First-principles data

| Formula | System | Functional | Remark | Gibbs energy of the product complex relative to the separated reactants (25 °C) [kJ/mol] |
|---|---|---|---|---|
| Si(OH)3-NHSi(NH2)3 + H3O⁺ acid hydrolysis reaction in water (Si–N cleavage, silicon nitride cluster model) | 3 added explicit waters, c(etchant) = 1 mol/L, along the associative path | ωB97M-V/SMD//B3LYP-D4 | this method missed its lab check | -53.6 |
| Si-N bond breaking by aqueous NH4⁺/HF2⁻ etchant in the Si nitride model cluster Si(OH)2F-NHSiH3 | 1 M pre-complexed etchant, +3 explicit H2O, associative route | ωB97M-V/C-PCM//B3LYP-D4 | this method missed its lab check | -35.5 |
| aqueous acid attack by H3O⁺ on cluster-modeled SiO2 (SiF3-OSiH3) with hydrolytic Si-O bond rupture | 4 added explicit waters, c(etchant) = 1 mol/L, along the associative path | ωB97M-V/C-PCM//B3LYP-D4 | this method missed its lab check; probably too high, as the hydronium must stay beside the bond | 55.2 |
| wet-etch step in which H3PO4 in water breaks the Al-As bond of the AlAs cluster model AlCl2(H2O)-AsH2 | microsolvated by 3 extra waters, 1 mol/L etchant, metal binds the entering ligand first | r2SCAN-D4/SMD//B3LYP-D4 | this method missed its lab check; includes the metal's uptake of water; the metal may hold too few waters | -113.2 |
| aqueous cleavage of the Si-O bond of Si-OH at a corner of the cube Si8O12, whose other corners bear H (a cluster model of SiO2) by water | pure water, 3 explicit water molecules added, via the associative pathway | r2SCAN-D4/SMD//B3LYP-D4 | this method missed its lab check | 12.4 |
| Si(NH2)3-NH2 + H3O⁺ acid hydrolysis reaction in water (Si–N cleavage, silicon nitride cluster model) | 2 added explicit waters, c(etchant) = 1 mol/L, along the associative path | DLPNO-CCSD(T)/CBS//B3LYP-D4 plus ωB97M-V/SMD solvation | this method missed its lab check | -155.4 |